compound, space group, system, functional, remark, result
NbTaSc2O8, "P2, no. 3", -, DFT-r2SCAN, doubtful, harmonic mean of the directional hole effective masses 2.534 m_0
PbSbAsO6, P312, on the lattice of BaSbAsO6, MACE-MPA-0 (machine-learned potential), -, K_0 71 GPa
TiAg, Fd-3m, -, PBEsol+SOC, doubtful: it includes the strain energy of another functional's geometry, energy relative to the R-3m ordering 123.1 meV/atom
WCrNi, Imma, -2% biaxial strain in the (010) plane, DFT-PBEsol, -, calculated band gap 0.00 eV